Calculated properties

## Fe2ScVO6 (R3), start: HSE06
spin-polarised G0W0@HSE06 (with r2SCAN+U's spin-orbit coupling added) results
E_g (HSE06+G0W0+SOC): 2.21 eV
splitting between majority- and minority-spin CBMs (HSE06-based G0W0, SOC included): 1.89 eV
E(lowest empty d) − E_CBM (G₀W₀/HSE06 + SOC): 0.00 eV

## MoSnInCdO6 (R3), start: HSE06
spin-polarised G0W0@HSE06 (with r2SCAN+U's spin-orbit coupling added) results
E_g (HSE06+G0W0+SOC): 1.60 eV
splitting between majority- and minority-spin CBMs (HSE06-based G0W0, SOC included): 0.00 eV
E(lowest empty d) − E_CBM (G₀W₀/HSE06 + SOC): 2.00 eV

## Rb2Fe2O3 (Cm), start: HSE06
spin-polarised G0W0@HSE06 (with r2SCAN+U's spin-orbit coupling added) results
E_g (HSE06+G0W0+SOC): 3.45 eV
splitting between majority- and minority-spin CBMs (HSE06-based G0W0, SOC included): 0.00 eV
E(lowest empty d) − E_CBM (G₀W₀/HSE06 + SOC): 1.14 eV

## magnesium mercury nickel oxide (MgHgNi2O4) (P-3m1), start: HSE06
spin-polarised G0W0@HSE06 (with r2SCAN+U's spin-orbit coupling added) results
E_g (HSE06+G0W0+SOC): 2.17 eV
splitting between majority- and minority-spin CBMs (HSE06-based G0W0, SOC included): 0.00 eV
E(lowest empty d) − E_CBM (G₀W₀/HSE06 + SOC): 3.64 eV